1. C2NbZr2 (space group C2/c), on the lattice of Ta2NbC2: PBEsol EPC constant λ 0.491, electronic mean free path at T = 300 K 5.042 nm
2. AcCsF4 (space group P4/mmm), +3% uniaxial strain along [001], other dimensions held: HSE06+BSE Eb^exc of the direct-exciton ground state 1.168 eV, refractive index n at 589 nm with electron-hole interaction 1.595
3. AlGaIn2Sb4 (space group Cm): HSE06 volume 32.0 Å^3/atom
4. Pb3S2Se (space group Cmcm): HSE06 calculated bandgap 0.83 eV
5. AsB2Sb (space group R3m), +1.5% uniaxial strain along [1-100]: PBEsol (remark: without LO-TO splitting) highest optical phonon frequency at Γ 670 1/cm
6. K3La2S6Tb (space group C2/m): r2SCAN bulk modulus K 42 GPa
7. L12 Al3Zr: PET-OMAD-S (machine-learned potential) bulk modulus K 95 GPa
8. TaCu2Ga3 (space group P4/mmm): vdW-DF2 average DOS within approximately ±0.2 eV of the Fermi level 0.354 states/eV per atom